DFT results

With EAM (force field), we obtain for cubic Fe5Pt3 intermetallic (Im-3m) a shear modulus (Hill average) of 87.66 GPa, a Young's modulus (Hill average) of 236.3 GPa, an elastic constant C11 of 329.0 GPa, an elastic constant C12 of 222.9 GPa, an elastic constant C44 of 122.8 GPa and a Poisson's ratio (Hill average) of 0.347.